Computed values

Task: estimate the r2SCAN+rVV10 result for a loss peak (mostly the O-H stretch of hydrogen-bonded OH bonded to Si) in the infrared difference spectrum (after less before, reacting groups only, field normal to the surface, 20 cm-1 line width) of the step O-H* + O-Hf(NEtMe)3* → (O)2Hf(NEtMe)2* + HNEtMe (earlier: Hf(NEtMe)4 binds at O-H and loses NEtMe as HNEtMe) on amorphous SiO2 with 4.1 OH per nm² (1.5 nm² cell) (remark: such values missed their lab check in r2SCAN+rVV10; one small patch, and a learned potential made the glass; the product may have lower forms).
Answer: harm. freq. 3093 cm⁻¹

Q: What does PBEsol give for the band of the symmetric C-H stretch of CH2 bonded to C and N (the higher in wavenumber of 2 such; one mode per cell) at the reacting site after the step O-H* + Hf(NEtMe)4 → O-Hf(NEtMe)3* + HNEtMe on Si(100)-(2×1) surface made up of H–Si–Si–OH dimers with all OH groups on one side of the row (cell area 1.2 nm²) (remark: the product may have lower forms)?
A: The harm. freq. is 2883 cm⁻¹.